Computed values

At the DFT-r2SCAN level, Al$_2$Rh$_3$Y (P6/mmm, #191) (lattice fixed to that of YCu$_3$Al$_2$) shows a density of electronic states g(E) within roughly 0.2 eV on either side of the Fermi level of 0.596 states/eV per atom, an orientationally averaged unscreened plasma frequency of 5.496 eV, a basal-plane Drude plasma energy ħω_p of 3.977 eV, a Drude plasma energy ħω_p along the c axis of 7.681 eV, a mean ρ$_0$ × λ over crystal directions of 9.541 10⁻¹⁶ Ω m² and a ρλ perpendicular to the c-axis of 14.63 10⁻¹⁶ Ω m².
At the DFT-PBEsol level, MoNbTa (Imma, #74) shows a density of electronic states g(E) within roughly 0.2 eV on either side of the Fermi level of 0.468 states/eV per atom, a G$_{VRH}$ of 75.37 GPa, a Young's modulus E in the Hill approximation of 202.9 GPa, an orientationally averaged unscreened plasma frequency of 4.545 eV, a mean ρ$_0$ × λ over crystal directions of 14.17 10⁻¹⁶ Ω m² and a Poisson's ratio (Voigt–Reuss–Hill average) of 0.346.
At the r2SCAN+D3(BJ) level, Ga$_2$LaBaGe$_2$ (P$\bar{3}$m1, #164) shows a density of electronic states g(E) within roughly 0.2 eV on either side of the Fermi level of 0.437 states/eV per atom.
At the r2SCAN+rVV10 level, AuY$_2$Ge (Amm2, #38) shows a density of electronic states g(E) within roughly 0.2 eV on either side of the Fermi level of 0.358 states/eV per atom and a mean Fermi speed of 4.084 10⁵ m/s.
At the DFT-HSE06 level, NiCo$_2$W (P4/mmm, #123) (remark: doubtful: the average over energy may be far from the value at the Fermi level itself, and can even change the other way) shows a density of electronic states g(E) within roughly 0.2 eV on either side of the Fermi level of 0.270 states/eV per atom.
According to optB88-vdW, Rb2NaCaF6 (Fm-3m) (pressure: 6 GPa) (remark: doubtful: a missing or small moment may come from starting with too little spin, or none) has a density of electronic states g(E) within roughly 0.2 eV on either side of the Fermi level of 1.870 states/eV per atom.
According to N12, AuZr (P4/mmm, #123) has a density of electronic states g(E) within roughly 0.2 eV on either side of the Fermi level of 1.118 states/eV per atom, a mean Fermi speed of 5.034 10⁵ m/s, an orientationally averaged unscreened plasma frequency of 6.892 eV, a basal-plane Drude plasma energy ħω_p of 7.217 eV, a Drude plasma energy ħω_p along the c axis of 6.189 eV and a mean ρ$_0$ × λ over crystal directions of 6.100 10⁻¹⁶ Ω m².
At the DFT (LDA) level, GaMoOBr$_4$ (C2, #5) (lattice fixed to that of MoGaOCl$_4$) shows a density of electronic states g(E) within roughly 0.2 eV on either side of the Fermi level of 0.223 states/eV per atom, a spin polarisation in the vicinity of the Fermi level of 37.91 % and a highest spin magnetic moment among all atomic sites of 0.763 μ_B.
According to DFT (LDA), CuSr$_2$Ge (R3m, #160) has a density of electronic states g(E) within roughly 0.2 eV on either side of the Fermi level of 0.838 states/eV per atom and a mean Fermi speed of 2.560 10⁵ m/s.
According to DFT (LDA), Al$_4$Se$_3$S$_2$ (C2/m, #12) has a density of electronic states g(E) within roughly 0.2 eV on either side of the Fermi level of 0.224 states/eV per atom.
At the DFT-r2SCAN level, GaRuTi (Imma, #74) (lattice fixed to that of ScRuGa) shows a density of electronic states g(E) within roughly 0.2 eV on either side of the Fermi level of 1.137 states/eV per atom, an orientationally averaged unscreened plasma frequency of 3.374 eV and a mean ρ$_0$ × λ over crystal directions of 11.42 10⁻¹⁶ Ω m².
According to HSE03, YNa$_2$Ba (P4/mmm, #123) (lattice fixed to that of BaCa$_2$Y) has a density of electronic states g(E) within roughly 0.2 eV on either side of the Fermi level of 1.497 states/eV per atom and a mean Fermi speed of 2.027 10⁵ m/s.
According to WC, TiV$_2$SiC$_4$ (P3m1, #156) (uniaxial [0001] strain of +0.75%) has a density of electronic states g(E) within roughly 0.2 eV on either side of the Fermi level of 0.543 states/eV per atom, a strain energy E$_s$ of 0.445 meV/atom and a uniaxial stress (+ tensile, − compressive) of 1.709 GPa.
At the r2SCAN+SOC level, L12 InMg$_3$ (Pm$\bar{3}$m, #221) shows a density of electronic states g(E) within roughly 0.2 eV on either side of the Fermi level of 0.364 states/eV per atom and a mean Fermi speed of 10.80 10⁵ m/s.
At the DFT-r2SCAN level, Sn$_3$SiGe$_4$ (Cm, #8) (under an applied pressure of 1.5 GPa) shows a density of electronic states g(E) within roughly 0.2 eV on either side of the Fermi level of 0.065 states/eV per atom.
At the HISS level, Cu$_2$Eu$_2$SiGe (P$\bar{6}$m2, #187) (remark: doubtful: it relaxed to a cell whose proportions differ from the given one's by over 8%) shows a density of electronic states g(E) within roughly 0.2 eV on either side of the Fermi level of 0.430 states/eV per atom, a spin polarisation in the vicinity of the Fermi level of -5.07 % and a highest spin magnetic moment among all atomic sites of 6.956 μ_B.
According to r2SCAN+SOC, YPt2Au3 (Imm2) has a density of electronic states g(E) within roughly 0.2 eV on either side of the Fermi level of 0.263 states/eV per atom.
At the DFT (LDA) level, Si$_3$C$_2$ (Cm, #8) ((001) in-plane biaxial strain of +1.6%, no out-of-plane cell relaxation) shows a density of electronic states g(E) within roughly 0.2 eV on either side of the Fermi level of 0.164 states/eV per atom.
According to r2SCAN-L, PrPt5 (P6/mmm) has a density of electronic states g(E) within roughly 0.2 eV on either side of the Fermi level of 1.521 states/eV per atom, a spin polarisation in the vicinity of the Fermi level of 57.73 % and a highest spin magnetic moment among all atomic sites of 2.009 μ_B.
At the SOGGA level, Nb$_4$B$_2$SnS (P$\bar{6}$m2, #187) shows a density of electronic states g(E) within roughly 0.2 eV on either side of the Fermi level of 0.399 states/eV per atom.
At the DFT-r2SCAN level, BeMn$_3$Ta$_2$ (R$\bar{3}$m, #166) shows a density of electronic states g(E) within roughly 0.2 eV on either side of the Fermi level of 0.963 states/eV per atom.
According to r2SCAN+rVV10, Pt$_2$ZrSe$_4$Te$_2$ (P$\bar{3}$m1, #164) has a density of electronic states g(E) within roughly 0.2 eV on either side of the Fermi level of 0.246 states/eV per atom.
At the DFT-PBEsol level, Zn$_2$Au$_2$Sr (I4/mmm, #139) shows a density of electronic states g(E) within roughly 0.2 eV on either side of the Fermi level of 0.418 states/eV per atom, an orientationally averaged unscreened plasma frequency of 5.857 eV, a basal-plane Drude plasma energy ħω_p of 6.220 eV, a mean ρ$_0$ × λ over crystal directions of 12.54 10⁻¹⁶ Ω m², a ρλ perpendicular to the c-axis of 10.77 10⁻¹⁶ Ω m² and a ρ$_0$ × λ (∥ c) of 18.68 10⁻¹⁶ Ω m².
According to r2SCAN+D3(BJ), Cu$_3$Pt$_2$ (R$\bar{3}$m, #166) has a density of electronic states g(E) within roughly 0.2 eV on either side of the Fermi level of 0.349 states/eV per atom.